When a surface Ir atom (bonded to 9 Ir, and to Ga of the adsorbate; level with the adsorbate-free surface's top heavy atom) beside intact adsorbed GaCl3 on clean Ir(111) (at a coverage of 0.98/nm²) is calculated with r2SCAN ΔSCF on r2SCAN+rVV10 geometries (remark: its lab check passed, but had no case like this; at best metastable, as a reacted form is lower), the binding energy Eb of the iridium 4f7/2 level with respect to the Fermi energy after calibration to one experimental line is 60.43 eV, the Ir 4f7/2 relative binding energy (substrate line set to zero) is -0.38 eV, the Ir 4f7/2 initial-state shift vs. the substrate line is -0.53 eV and the final-state term of ΔEB(Ir 4f7/2) relative to the substrate peak is 0.15 eV.